Calculated properties

| compound | symmetry | method | energy relative to the composition-weighted average of Hf2SnSiO8 and Hf2GeSiO8 in their I-4m2 forms [meV atom⁻¹] |
|---|---|---|---|
| Hf4SnGeSi2O16 | P-4m2 | PBE | 2.122 |